With r²SCAN, we obtain for the Se$_{As}$–Si$_{As}$ complex in zinc-blende gallium arsenide (charge 0, Cs symmetry, local vibrational mode: the 3rd highest of 3, mainly a stretch of Ga-Si) a share of the mode's kinetic energy (on the defect's Si) of 0.78, a share of the mode's kinetic energy (on a Ga 2.38 Å from the defect's Si) of 0.14, a share of the mode's kinetic energy (on a Ga 2.36 Å from the defect's Si) of 0.06 and an angle of the motion from a ⟨111⟩ direction (for the defect's Si) of 17 degrees.

With PBEsol, we obtain for F interface diffusion at the Ir(111) ∥ α-quartz SiO$_{2}$(0001) CSL interface (O-terminated) (13:4 surface unit cells, twist angle 13.9°, in-plane strain in SiO$_{2}$ of -0.4% and -0.4%) (remark: the same calculation in r2SCAN missed its lab check; an idealized interface; metastable, as the host can rebuild around the defect; some host atoms leave their sites in the lowest form; the defect probably lies lower away from the interface) an energy of the interstitial F above the most stable state of F there of 0.00 eV.

Calculations on the reaction Pt(CH3)2(CO)* → Pt(CH3)(CO)* + CH3* on Pt(111) with optB88-vdW//rev-vdW-DF2 (remark: the same calculation in rev-vdW-DF2 missed its lab check) yield an activation barrier from the adsorbed reactant of 0.54 eV.

With RPBE on rescaled rev-vdW-DF2 geometries, we obtain for substitutional S at the Ru site 2.1 Å below the Al/Ru-terminated RuAl(110) surface (remark: the same calculation in rev-vdW-DF2 missed its lab check on pure metals) a substitution energy (S taken from gaseous H2S minus H2, Ru returned to solid Ru) of 1.39 eV and a segregation energy (from the like site 4.2 Å deep, negative if this site is favored) of -0.47 eV.

Calculations on a primary knock-on nitrogen atom in disilicon dinitride oxide (sinoite lattice with c < b < a, 3-fold Si-coordinated site, cell size 200 atoms, temperature 0 K, [-0.36 -1 0.1] knock-on, 69° off the vector to a bonded neighbour, O atom 4.1 Å ahead with a lateral offset of 0.2 Å, one simulation with 17.2 eV transferred to the struck atom) with r2SCAN molecular dynamics yield a kinetic energy of the struck atom (at 294.16 fs) of 0.11 eV.

With rev-vdW-DF2//r2SCAN+rVV10, we obtain for the ligand transfer Cl* + Si(CH3)3(NMe2) → NMe2* + SiCl(CH3)3, which hands NMe2 to a top Hf atom (originally bonded to 4 O and 3 Cl) on surface-chlorinated monoclinic HfO$_{2}$($\bar{1}$11) (Cl coverage: 9.2 atoms/nm²) (lateral cell area of 1.31 nm²) (remark: r2SCAN+rVV10 missed its lab check on barriers; a higher saddle may lie on the way; includes the strain of a crowded layer) an activation barrier (from the adsorbed state) of 2.53 eV, a transition-state energy (relative to the separated reactants) of 2.08 eV and an overall barrier (largest rise from any state to a later one, desorption included) of 2.53 eV.

With HSE06 ΔSCF on r2SCAN geometries, we obtain for Cd on Ti's site in tetragonal SrTiO3 (I4/mcm) (charge -2, atom: Ti with 6 O at 1.80 to 2.01 Å, 3.9 Å from the defect) (remark: such values missed their lab check, which had only other elements) a core-level Ti 2p binding-energy shift (relative to the perfect crystal) of -0.28 eV.

With rev-vdW-DF2//r2SCAN+rVV10, we obtain for the reaction Zn(C2H5)2(g) → ZnC2H5* + C2H5* (dissociative adsorption; ZnC2H5 goes to the As atom and C2H5 to the In atom) at a threefold atom at the trench's edge and the dimer atom that it bears (bare In and bare As) on InAs(001)-β2(2×4), clean (2.96 nm² slab cell) (remark: r2SCAN+rVV10 missed its lab check on barriers) an activation barrier (from the adsorbed state) of 0.42 eV, a transition-state energy (relative to the separated reactants) of -0.37 eV, a reverse barrier of 0.59 eV and an overall barrier (largest rise from any state to a later one) of 0.42 eV.

Calculations on a surface Co atom (bonded to 9 Co, and to C of the adsorbate; 0.1 Å above the adsorbate-free surface's top heavy atom; one of 5 alike) beside the adsorbed product of the step ZnEt* → Zn* + Et* (earlier: ZnEt2 dissociates at its bond to Et) on bare Co(0001) slab (adsorbate coverage of 1.19 per nm²) with r2SCAN on r2SCAN+rVV10 geometries (remark: the product may have lower forms) yield a Bader charge of Co (ground state) of 0.14 e, a Bader charge of Co (with the core hole, counting its charge) of 0.01 e, a local spin moment of Co (ground state) of 1.84 μB and a local spin moment of Co (with the core hole) of 0.46 μB.

Calculations on a C atom (bonded to 3 H and O; C-O 1.44 Å; one of 2 alike) of intact adsorbed SiPh(OMe)3 on dried a-SiO$_{2}$ with strained, exposed Si atoms and 1.4 free OH groups per nm² (adsorbate coverage of 0.69 per nm²) with r2SCAN+rVV10 (remark: one small patch, and a learned potential made the glass; the surface is metastable, as it has a lower form; at best metastable, as a reacted form is lower) yield a bond length C-H of 1.09 Å and a height above the adsorbate-free surface's top heavy atom of -0.6 Å.

Calculations on AlN (P63mc) with Sn on 2.78% of the Al sites (1.3×10²¹ cm⁻³) (periodic array of neutral dopants, at the undoped r2SCAN lattice, no spin-orbit coupling) with TASK on r2SCAN geometries (remark: not checked against measurements) yield a calculated mean energy of the minority-spin Sn s level in the gap (above the valence band edge) of 4.98 eV, a calculated bottom of the minority-spin Sn s level in the gap (above the valence band edge) of 4.77 eV, a calculated top of the minority-spin Sn s level in the gap (above the valence band edge) of 5.07 eV, a filling of the minority-spin Sn s level in the gap of 0.0 % and a share on Sn of the minority-spin Sn s level in the gap of 31 %.

Calculations on an O atom (bonded to 1 Ga and 3 Zn; 3.60 Å from the defect) at interstitial H (charge -1; as H on metal; nearest metals Zn at 1.6 Å, Zn at 1.6 Å, Ga at 3.0 Å, Zn at 3.5 Å and Zn at 3.6 Å) in amorphous Ga-Zn oxide (Ga:Zn = 1:2) with r²SCAN (remark: such values missed their lab check; a learned potential made the glass; usually not the lowest form at this charge; includes a lasting rearrangement of the glass) yield a quadrupole coupling C_Q of ¹⁷O of -2.72 MHz and a field-gradient asymmetry η of 0.49.